Mn2CoSb (F-43m)
functional: optPBE-vdW
density of states within about 0.4 eV of the Fermi level: 0.836 states/eV per atom
spin polarisation near the Fermi level: 73.64 %
largest spin moment on one atom: 3.017 μB